{"formula": "hydroxylated m-ZrO2(-111), bridging OH coverage 4.5 nm⁻²", "case": "reaction O-H* + MoCl5 → O-MoCl4* + HCl at a full inhibitor layer of acetylacetone (enol) (bound by Hacac + OH* → C5H7O2* + H2O; 3.0 per nm²), less one molecule per cell,, at a gas pressure of 10 Pa, in a 1.33 nm² simulation cell", "xc": "transition-state theory on optB88-vdW//r2SCAN+rVV10", "remark": "not checked against measurements; from a constrained structure, not a true saddle; the reference layer relaxed to a lower form; the top may be a constrained point on the way into the layer; with estimated vibrations", "log10 of the net turnover frequency in s⁻¹ at 250 °C, neglecting competing reactions": 1.5, "log10 of the net turnover frequency in s⁻¹ at 400 °C, neglecting competing reactions": 0.8, "log10 of the net turnover frequency in s⁻¹ at 550 °C, neglecting competing reactions": 0.4}